Simulation summary

compound	system	method	d_min(Si) at the lowest-energy domain-wall site [Å]	Bader charge on Si at the lowest-energy domain-wall site [e]	minimum bond length at Si in the domain where the defect is lowest in energy [Å]	net atomic charge of Si from Bader analysis, preferred domain [e]
Si in place of Hf paired with a vacancy of O at the 180° domain wall on (010) in polar orthorhombic (Pca21) Hf0.5Zr0.5O2	with the tetragonal pattern reversed and the polar layers in register, which is locally Pbca, cations ordered in planes that alternate along c, charge 0, defect at (0, 0, 0) and (0.25, -0.25, -0.25) of the non-polar parent's cell, 3-fold O site, one defect per 53 Å² of wall	r²SCAN+rVV10	1.67	3.30	1.67	3.30